{"compound": "AlGa2B3N6", "space_group": "P3m1", "method": "MACE-MPA-0 (machine-learned potential)", "remark": "doubtful: it includes the strain energy of another functional's geometry", "ΔH_f [eV/atom]": -0.37}
{"compound": "RuNi7", "space_group": "Fm-3m", "method": "GGA-PBEsol", "theoretical energy gap [eV]": 0.00}
{"compound": "ordered LiTa0.5Nb0.5O3", "space_group": "R3", "system": "uniaxial strain ∥ [0001]: -1%", "method": "GGA-PBEsol", "average transverse strain [%]": 0.295}
{"compound": "ordered Cd0.5Zn0.5Se0.25Te0.75", "space_group": "R3m", "method": "Stillinger-Weber (force field)", "mean atomic volume [A^3/atom]": 29.5}
{"compound": "PtAsF", "space_group": "P3m1", "system": "at 2 GPa", "method": "HSE", "theoretical energy gap [eV]": 0.82}
{"compound": "ordered CrS0.5Se0.5", "space_group": "P4mm", "system": "at the lattice parameters of Fe2SSe", "method": "rev-vdW-DF2", "mean density of states in a window of roughly ±0.2 eV centred on E_F [states/eV per atom]": 0.897, "mean Fermi velocity ⟨v_F⟩ [10⁵ m/s]": 2.334, "spin polarisation in the vicinity of the Fermi level [%]": 43.28, "maximum site-projected spin moment [μB]": 0.445}
{"compound": "ordered Cd0.25Mg0.25Hg0.5S0.25Te0.75", "space_group": "Amm2", "method": "SCAN", "remark": "doubtful: it includes the strain energy of another functional's geometry", "energy relative to the Pm ordering [meV atom⁻¹]": -2.099}
{"compound": "MgZn2-type Os2Sc", "system": "uniaxial strain ∥ [1-100]: +1%", "method": "r²SCAN", "remark": "doubtful: the k-mesh, or the interpolation on it, may be too coarse", "energy relative to the unstrained structure [meV atom⁻¹]": 1.096, "applied uniaxial stress (σ > 0 for tension) [GPa]": 1.778}